DFT results

diamond-cubic Ge (Fd3̄m), substitutional gold, at the measured lattice, charge -1, atom: Ge with 3 Ge at 2.42 to 2.45 Å and 1 Au at 2.43 Å, 2.4 Å from the defect by r²SCAN ΔSCF (remark: such values missed their lab check; the ground state's spin is unsure; one k-point can split like atoms by about 0.3 eV) => Ge 2p BE shift vs. pristine crystal -0.76 eV, initial-state Ge 2p binding-energy shift with respect to the pristine crystal -0.71 eV, ΔEB(Ge 2p) due to final-state effects (vs. the pristine host) -0.05 eV